Calculated properties

aluminum-nitrogen glass (50 at.% Al and 50 at.% N), Si_Al center, averaged over sites
functional: HSE06
remark: this method missed its lab check in oxides; a learned potential made the glass; only 3 of 6 sites gave a value
vertical CTL (-1 → 0) vs. VBM: 0.79 eV
vertical CTL (-1 → 0) depth from the CBM: 2.68 eV

amorphous Si52Y28B20 oxynitride with 48% N
functional: r2SCAN+rVV10
remark: a learned potential made the glass
isochoric specific heat capacity from harmonic phonons at 100 K: 0.206 J/g·K
isochoric specific heat capacity from harmonic phonons at 150 K: 0.325 J/g·K
isochoric specific heat capacity from harmonic phonons at 200 K: 0.428 J/g·K
isochoric specific heat capacity from harmonic phonons at 250 K: 0.513 J/g·K
isochoric specific heat capacity from harmonic phonons at 300 K: 0.584 J/g·K
isochoric specific heat capacity from harmonic phonons at 400 K: 0.689 J/g·K